Computed values

r2SCAN ΔSCF on r2SCAN+rVV10 geometries predicts that a C atom (bonded to 2 H, C and S) of intact adsorbed EtSH on hydroxylated m-HfO2(-111) slab with 2.3 singly coordinated and 2.3 bridge-bonded OH groups per nm² of surface (surface concentration Γ = 0.76 nm⁻²) (remark: not checked against measurements) has a core-level C 1s binding-energy shift (relative to C bonded to 2 H, C and S in gaseous EtSH) of -1.09 eV, an initial-state part of the C 1s shift (relative to C bonded to 2 H, C and S in gaseous EtSH) of 0.21 eV and a final-state (screening) part of the C 1s shift (relative to C bonded to 2 H, C and S in gaseous EtSH) of -1.30 eV.

HSE06 ΔSCF on r2SCAN+rVV10 geometries gives a C atom (in C2F3O2; bonded to 2 O and C) of the adsorbed product of the step OH* + CF3COOH → O2CCF3* + H2O on a-SiO2 functionalized with OH at 4.1 groups/nm² (surface concentration Γ = 0.69 nm⁻²) (remark: not checked against measurements; one small patch, and a learned potential made the glass; the surface is metastable, as it has a lower form; the product may have lower forms; less sure, as electrons probably drifted into a level that the hole pulls down) a core-level C 1s binding-energy shift (relative to C bonded to 2 O and C in gaseous CF3COOH) of -0.48 eV.

r2SCAN ΔSCF on HSE06 geometries gives a C atom (bonded to 1 O at 1.40 Å and 3 C at 1.63 to 1.67 Å; bonded to the added O; 0.9 Å into the 4H-SiC from the interface at the Si face (0001) of 4H-SiC) at a C dangling bond (backed by three C, a C on a Si site of the top layer) with added OH (charge 0; 0.2 Å into the amorphous SiO2 from the interface at the Si face (0001) of 4H-SiC) in a stack of atomistic model 4 of SiO2 on the basal planes of 4H-SiC (remark: atoms' shifts narrowly missed their lab check; one small model of the interface) a core-level C 1s binding-energy shift (relative to the same atom without the defect) of 1.46 eV.

r2SCAN ΔSCF on r2SCAN+rVV10 geometries gives a C atom (in C9H24HfN3; bonded to 3 H and N; one of 3 alike) of the adsorbed product of the step Hf(NEtMe)4 → Hf(NEtMe)3* + NEtMe* on bare alpha-Al2O3 (0001) (surface concentration Γ = 0.73 nm⁻²) (remark: not checked against measurements; the product may have lower forms) a core-level C 1s binding-energy shift (relative to C bonded to 3 H and N in gaseous Hf(NEtMe)4) of -0.32 eV, an initial-state part of the C 1s shift (relative to C bonded to 3 H and N in gaseous Hf(NEtMe)4) of 0.42 eV and a final-state (screening) part of the C 1s shift (relative to C bonded to 3 H and N in gaseous Hf(NEtMe)4) of -0.74 eV.